Simulation summary

crystal & case & theory & remark & result \\
\hline
amorphous SiO2 with 4.1 OH per nm² & reaction O-H* + O-Zr(NMe2)3* → (O)2Zr(NMe2)2* + HNMe2 (later ligand exchange; following O-H* + Zr(NMe2)4 → O-Zr(NMe2)3* + HNMe2; the grafted Zr is bonded to one O of the surface), 1.45 nm² cell & r²SCAN+rVV10 & this method missed its lab check on barriers; may be largely strain; one patch of a glass that a learned potential made & barrier height 0.10 eV \\
(100) silicon with a 2×1 dimer reconstruction and every dimer atom singly F-terminated & etch step (*Si)SiF3 + H2O(g) → *SiH + SiF3(OH)(g) (H2O breaking the last Si-Si back bond; once the site has reacted with 2 F2), simulation box with 1.18 nm² in-plane area & HSE06-D3(BJ)//r²SCAN+rVV10 with a ωB97M-V cluster correction & r2SCAN+rVV10 missed its lab check on barriers; a higher saddle may lie on the way; the saddle covers only a later part of the step & activation barrier relative to the adsorbed reactants 0.65 eV; transition-state energy relative to the separated reactants 0.32 eV; overall activation energy (maximum energy rise from any state to any later state, desorption included) 0.65 eV \\
otherwise hydrogen-covered silicon (110) surface & reaction Ge2H6(g) → GeH3* + GeH3* (dissociative adsorption; GeH3 goes to the Si atom and GeH3 to the Ge atom) at two bonded surface atoms (bare Si and bare Ge), slab model with a 1.25 nm² lateral cell & HSE06-D3(BJ)//r²SCAN+rVV10 & r2SCAN+rVV10 missed its lab check on barriers & activation barrier relative to the adsorbed state 0.55 eV; transition-state energy relative to the separated reactants -0.12 eV; overall energy barrier (largest rise from any state to a later one) 0.55 eV \\
β-Si$_3$N$_4$ (0001) surface with NH$_2$ and NH densities of 6.0 and 6.0 nm⁻², respectively & reaction N-Hf(NMe2)3* + N2H4 → N-Hf(NMe2)2(NHNH2)* + HNMe2 (co-reactant's ligand exchange; following N-H* + Hf(NMe2)4 → N-Hf(NMe2)3* + HNMe2; the grafted Hf is bonded to one NH and one NH2 of the surface), slab model with a 1.50 nm² lateral cell & r²SCAN+rVV10 & this method missed its lab check on barriers; a higher saddle may lie on the way & activation barrier relative to the adsorbed state 1.15 eV; transition-state energy relative to the separated reactants 0.21 eV; energy barrier of the reverse surface reaction, from adsorbed products 0.88 eV \\